Calculated properties

- bixbyite In2O3 (Ia-3), N on O's site next to W on In's site, charge +2, C1 symmetry, local vibrational mode: the highest of 6, mainly a stretch of W-N: r2SCAN KE(defect N)/KE(mode) 0.85, mode KE fraction on one W (1.80 Å from defect N) 0.03, fraction of the mode's kinetic energy on one O atom 2.65 Å from the defect N atom 0.03, fraction of the mode's kinetic energy on one O atom 2.87 Å from the defect N atom 0.03, fraction of the mode's kinetic energy on a nearby O atom 0.02, tilt of the defect N atom's oscillation direction away from ⟨111⟩ 13 °
- polar orthorhombic (Pca21) Hf0.5Zr0.5O2 with Sn on 6.25% of the cation sites, (111) film at +2% biaxial strain, one quasi-random Hf15Zr15Sn2O64 cell, uniform polarization reversal with the polar and spacer layers swapping roles: r2SCAN (remark: not checked against measurements) energy difference between the reversed and initial states at fixed dopant positions 0.4 meV per formula unit, spontaneous polarisation along c, taken as half the switched charge 40.9 μC/cm2
- In on As's site near the interface of HfO2 on In-terminated InAs(001), 1.1 Å into the InAs from interface 2, the lower cation-terminated (001) face of InAs against HfO2, at a site bonded to 4 In: r2SCAN (remark: one site in one model; includes a wider rearrangement of the stack; not converged with the cell's size; its depth differs with its charge; the same calculation in HSE06 missed its lab check) effective correlation energy U_eff at charge state +2 0.76 eV, effective correlation energy U_eff at charge state +1 -0.53 eV
- Sn-doped Si3Ge (P-4m2, 0.521% of Si sites substituted, 1.9×10²⁰ cm⁻³), ordered alloy, periodic neutral dopants, site beside 2 Si and 2 Ge, undoped r2SCAN lattice, site symmetry mm2, no SOC: LAK on r2SCAN geometries (remark: the same calculation in HSE06 missed its lab check; another form is close in energy, and other methods may prefer it) calculated ΔEg on doping (host-like band edges) -0.011 eV
- monoclinic ZrO2 (P21/c), Nb on Zr's site next to Si on Zr's site, charge -1, spin 1, about C1 symmetry, nucleus: Nb with 7 O at 2.15 to 2.30 Å, part of the defect and with the most spin: PBEsol on HSE06 geometries spin density integrated over the atom's Voronoi cell 1.291 electrons
- binding of C3H6O3 to aqueous [TaO(OH)4(H2O)]⁻, giving [Ta(C3H4O3)(OH)4]⁻ with release of 2 H2O, ligand, in any protonation state: L-lactate: ωB97M-V/C-PCM//B3LYP-D4 with no outer waters (remark: not checked against measurements, and ωB97M-V/SMD's mean absolute error on binding constants is 9.3 log units) log10 equilibrium constant (25 °C) 13.9
- clean Nb(100) surface, recoil ejection of Nb from the surface, outermost Nb atom (9 Nb–Nb bonds to the surface) given a recoil energy of 7.7 eV along the outward normal, 0.87 nm² cell, 0 K, single trajectory: r2SCAN molecular dynamics elevation of Nb relative to its starting height at an elapsed time of 14.4 fs 0.57 Å, elevation of Nb relative to its starting height at an elapsed time of 26.64 fs 1.01 Å, elevation of Nb relative to its starting height at an elapsed time of 43.04 fs 1.55 Å, elevation of Nb relative to its starting height at an elapsed time of 62.16 fs 2.08 Å, elevation of Nb relative to its starting height at an elapsed time of 80.99 fs 2.52 Å, elevation of Nb relative to its starting height at an elapsed time of 108.39 fs 3.05 Å
- aqueous oxidation of the Ge-Ge bond of GeH3-GeH3 (a cluster model of germanium) by H2O2, one-step oxidation, [etchant] = 1 M, 3 extra explicit H2O: ωB97M-V/C-PCM//B3LYP-D4 (remark: this method missed its lab check; the change with temperature is unreliable; ωB97M-V's barriers for Ge and SiGe are far above those from measured etch rates) log₁₀(k_TST/s⁻¹) per bond (80 °C, [etchant] = 1 M) -14.2
- dimerized Si(100) (2×1) with a single H chemisorbed on every dimer atom, one impact of a neutral 25 eV H atom, incident along the surface normal, on a trajectory passing 1.92 Å from the Si atom 1.2 Å below the top and 0.14 Å from the Si atom 2.5 Å below the top, substrate at 0 K: r2SCAN molecular dynamics (remark: not checked against measurements; the pseudopotentials make the closest collision's repulsion too low; one trajectory, not a mean) kinetic energy of the reflected hydrogen atom 20.14 eV, fraction of incident energy retained by the reflected H 80.6 %, angle between the outgoing direction of the reflected H and the surface normal 16 °, H scattering angle on reflection (0 = undeflected) 164 °
- CH2CCHCC adsorbed on Al-terminated NiAl(100): r2SCAN+rVV10//rev-vdW-DF2 (remark: the same calculation in rev-vdW-DF2 missed its lab check) reaction energy of formation from gaseous CH4 and gaseous H2 6.44 eV
- second transition state in the aqueous cleavage of the Si-Si bond of SiH(OH)-Si on an edge of a ten-atom cage cut from silicon and capped with H, as on a (100) face (a cluster model of silicon) by water (helped by NH3), 3 further explicit waters, etchant at 1 mol/L, direct path with no adduct; at this point: H transfer: B3LYP-D4/C-PCM internuclear distance of the scissile Si–Si bond to the leaving group 4.162 Å, unsigned wavenumber of the imaginary mode 1532 cm-1
- CoCp(CO)2 adsorbed on α-cristobalite SiO2(101) with 4.9 Si-CH3 per nm², coverage 0.61 × 10¹⁴ cm⁻², molecular state: r2SCAN+rVV10 E_def,surf 0.05 eV, deformation energy of the adsorbate 0.00 eV, interaction energy between the deformed adsorbate and the deformed surface -0.54 eV, nonlocal dispersion component of E_ads -0.36 eV
- orthorhombic HfO2 (#29), H_i-V_O complex, charge -1, at a 4-fold site of O, C1 symmetry, local vibrational mode: the 2nd highest of 3: r2SCAN Δω_harm (H→D at the defect) -397.8 cm-1, harmonic H/D frequency ratio with the defect's H replaced by D 1.395
- amorphous multicomponent oxide with In, Ga and Zn cations in a mole ratio of 1:2:1, Ga atom (bonded to 5 O; 2.44 Å from the defect) at an O vacancy (charge +2; the missing O was bonded to 1 In and 2 Ga; nearest metals In at 2.4 Å, Ga at 2.4 Å, Zn at 2.7 Å, Zn at 2.8 Å and Zn at 3.0 Å): r2SCAN (remark: not checked against measurements; a learned potential made the glass; without the cell's charged background, about 0.2 eV higher per unit of positive charge; with the core hole its sign may differ) initial-state Ga 1s binding energy relative to the average for gallium in the defect-free film 0.40 eV, change in the atom's initial-state Ga 1s binding energy on introducing the defect 0.30 eV
- gaseous Fe(iPr-amd)2⁺, sextet, cation of: bis(N,N'-diisopropylacetamidinato)iron: B2GP-PLYP-D3(BJ)//ωB97X-D3(BJ) change in electronic energy from sextet to quartet 0.33 eV
- amorphous form of Ga2O3, Ga atom (bonded to 5 O; 3.64 Å from the defect) at interstitial H (charge -1; as a hydroxyl; nearest metals Ga at 2.4 Å, Ga at 2.6 Å, Ga at 3.0 Å, Ga at 3.4 Å and Ga at 3.4 Å): r2SCAN (remark: not checked against measurements; a learned potential made the glass; metals trap two of the electrons; includes a lasting rearrangement of the glass; without the cell's charged background, about 0.2 eV higher per unit of positive charge; with the core hole its sign may differ) initial-state Ga 1s binding energy relative to the average for gallium in the defect-free film 0.00 eV, change in the atom's initial-state Ga 1s binding energy on introducing the defect 0.14 eV
- ordered Hf0.5Zr0.5O2 (#7), Y_Hf-F_O complex, polar orthorhombic phase, Hf and Zr in alternate (001) planes, charge +1, spin 1/2, on the O site with 2 Hf and 1 Zr at a mean 2.11 Å, about C1 symmetry, nucleus: Zr with 7 O at 2.09 to 2.26 Å, 2.12 Å from the atom with the most spin: DD-PBE0 on HSE06 geometries (remark: a lower, rearranged state exists; the sign means little, as η is near 1) e²qQ/h (⁹¹Zr) -15.2 MHz
- interstitial O in the Pd(111) subsurface, least tightly bound of 6 adsorbed O per cell (10.1 per nm²), incorporated at its most favorable site up to 2.15 Å into the slab, with the others kept on the surface: RPBE on rescaled rev-vdW-DF2 geometries (remark: the same calculation in rev-vdW-DF2 missed its lab check on pure metals; a host atom moved far off its site; metastable, as a structure with a displaced host atom lies lower) relative energy vs. surface O -0.09 eV
- F-transfer step from adsorbed PF2 to the Pt(111) surface, PF2* → PF* + F*: rev-vdW-DF2 (remark: this method missed its lab check) Ea from the adsorbed reactant 1.12 eV
- reaction TaCl5* + H* → TaCl4* + HCl* on Si-terminated TaSi2(10-12) precovered with 13.8 H per nm², surface cell area 1.53 nm²: r2SCAN+rVV10//rev-vdW-DF2 (remark: the same calculation in rev-vdW-DF2 missed its lab check on clean surfaces' barriers; the surface itself rearranges; the layer rearranges into a higher form than its reference, and a lower one may exist; the barrier may be too low, as DFT didn't follow the whole path; DFT didn't follow the whole path) activation energy relative to the separately adsorbed reactants 1.91 eV
- perovskite BaZrO3:Zn,Nb (1 Zn_Zr + 2 Nb_Zr per 8 f.u.), most stable ordering found, relaxed to zero stress, space group P4/m, pc axes ordered a ≤ b ≤ c, single domain at 0 K, clamped lattice: LDA (remark: not checked against measurements) effective dielectric constant along the c axis over a ±1 MV/cm field range 63.3, ΔPc at 1 MV/cm 5.52 μC/cm2, energy storage density at 1 MV/cm along c 2.69 J/cm³
- gaseous TeMe, name: methyltellurium: binary-encounter-Bethe (BEB) theory on G0W0 levels//ωB97X-D3(BJ) (remark: not checked against measurements) electron energy E_max at peak ionization cross section 55 eV
- Re-doped InGaZnO4 (R3m, 11.1% of In sites substituted, 1.4×10²¹ cm⁻³), ordered uncharged dopants in a crystal with separate gallium and zinc layers, r2SCAN-optimized lattice of the undoped material, spin-orbit effects ignored: TASK on r2SCAN geometries (remark: not checked against measurements) total magnetic moment per dopant 2.99 μ_B, Re magnetic moment 2.63 μ_B, spin moment on the atoms adjacent to Re -0.01 μ_B
- hydroxylated rutile SnO2(110) at terminal and bridging OH coverages of 4.7 and 4.7 per nm², reaction OH* + EtOH → OEt* + H2O (surface group's replacement), 1.29 nm² surface cell: HSE06-D3(BJ)//r2SCAN+rVV10 (remark: not checked against measurements; sensitive to the slab's thickness) E_ads of the unreacted molecule (negative = bound) -0.75 eV, E_rxn (separated products vs. separated reactants) 0.03 eV, reaction energy ΔE, separated reactants → separated products, at the most favorable site found -0.08 eV, product-complex energy relative to the separated reactants (products adsorbed, not yet desorbed) -0.56 eV, energy of desorption of the gaseous product 0.59 eV
- single aluminum adatom on Al(111) under a 1.5% biaxial compressive strain: transition-state theory on r2SCAN+rVV10 (remark: not checked against measurements; only a scale, as the barrier is under 3 kT) per-path rate constant for hopping in the lowest-barrier direction at 25 °C 8.1e+11 s⁻¹, per-path rate constant for hopping in the lowest-barrier direction at 100 °C 1.1e+12 s⁻¹, per-path rate constant for hopping in the lowest-barrier direction at 250 °C 1.5e+12 s⁻¹, per-path rate constant for hopping in the lowest-barrier direction at 400 °C 1.8e+12 s⁻¹
- aqueous-phase Si–Br bond breaking induced by the HF2⁻ ion in Si(SiH3)3–Br (model cluster for halogen-etched silicon), microsolvated by 3 extra waters, 1 mol/L etchant, associative route: ωB97M-V/SMD//B3LYP-D4 (remark: this method missed its lab check; rough, as its top isn't a saddle) Gibbs free energy barrier at 25 °C (largest rise from the reactants or any preceding minimum) 16.5 kJ mol⁻¹, log₁₀(k_TST/s⁻¹) per bond (25 °C, [etchant] = 1 M) 9.9, log_10 of the per-bond second-order Eyring rate constant (M⁻¹ s⁻¹) at 25 °C in the dilute limit 9.9
- amorphous In-Zn mixed oxide with a molar In-to-Zn ratio of 1:5, Zn atom (bonded to 5 O; 3.83 Å from the defect) at an O vacancy (charge +2; the missing O was bonded to 4 Zn; nearest metals Zn at 2.1 Å, Zn at 2.4 Å, Zn at 2.5 Å, Zn at 3.1 Å and Zn at 3.2 Å): r2SCAN (remark: such values missed their lab check; a learned potential made the glass; includes a lasting rearrangement of the glass) ⁶⁷Zn quadrupole coupling C_Q (eQV_zz/h) 16.4 MHz, ηQ 0.69
- Zn diffusion along the (21-31) twin boundary in hcp Ru: PBEsol (remark: the same calculation in r2SCAN missed its lab check) solute segregation energy from the preferred site in bulk ruthenium (negative for binding) -0.68 eV
- BN (F-43m), C on N's site next to interstitial H, charge 0, Cs symmetry, local vibrational mode: the highest of 2, mainly a stretch of C-H: r2SCAN single-mode anharmonic fundamental ν01 3111 cm-1, first overtone ν02 (anharmonic) 6104 cm-1, ν_anh(0→1) with D replacing H 2311 cm-1, anharmonicity-corrected H/D isotopic wavenumber ratio 1.346, (ν_anh − ν_harm)/ν_harm -3.7 %
- GaN(0001) with 75% of the surface Ga atoms terminated by OH and 25% by H2O, after adsorption of 3.8 HCl/nm², 1.05 nm² surface cell: r2SCAN+rVV10 (remark: a rebuilt layer, which a real surface needn't reach; from a provisional projection; the polar slab has an unscreened field; the starting surface has a lower form) pre-modification ⟨ICOHP(Ga–N)⟩ over unbroken backbonds of outward-displaced surface Ga coordinated by 1 added Cl -5.64 eV, avg. intact Ga-N back-bond ICOHP (after modification, lifted surface Ga bonded to 1 added Cl) -4.37 eV
- wet-etch reaction in which aqueous OH⁻ breaks the Si-Si bond of silicon modeled as a SiH(SiH3)F-SiH3 cluster, microsolvated by 3 extra waters, 1 mol/L etchant, associative route: ωB97M-V/C-PCM//B3LYP-D4 (remark: this method missed its lab check) Gibbs free energy barrier at 25 °C (largest rise from the reactants or any preceding minimum) 29.7 kJ mol⁻¹, log₁₀(k_TST/s⁻¹) per bond (25 °C, [etchant] = 1 M) 7.6
- amorphous InGaZnO4 network, reaction In-O + NH3 → In-NH2 + H-O of one molecule with one In-O bond, site: one bond selected for low TS energy, length: 2.09 Å, attacked In neighbours: 5 O, leaving O neighbours: 1 Zn + 2 In, angles to the bond at O: 93°, 132°: transition-state theory on r2SCAN+rVV10 (remark: not checked against measurements; a learned potential made the glass; other bonds change too; the search is unsure in glasses with a metal; rough, as the saddle's unstable mode wasn't resolved; includes a lasting rearrangement of the glass; a higher saddle may lie on the way; no tunnelling or back reaction) log₁₀ k_eff (effective rate per bond in s⁻¹, equilibrium with 1 bar gas, 400 °C) -1.4, log₁₀ k_eff (effective rate per bond in s⁻¹, equilibrium with 1 bar gas, 900 °C) 1.0